DFT results

formula	expt.	theory	electron barrier from the first layer into the second [eV]	hole barrier from the first layer into the second [eV]	calculated first layer's gap [eV]	calculated second layer's gap [eV]
AlP–GaP heterointerface grown on Al0.375Ga0.625P(001)	the interface of AlP with GaP (zincblende): valence band offset = 0.55 eV (GaP's edge is the higher)	HSE06 + SOC	0.580	-0.612	2.222	2.190